First-principles data

Formula	Functional	Remark	Relative total energy (P42/mnm phase taken as zero) [meV per atom]
CO2-III	r2SCAN	doubtful: it includes the strain energy of another functional's geometry	-0.23
rocksalt BeO	PET-MAD-S 1.6 (machine-learned potential)	-	482.8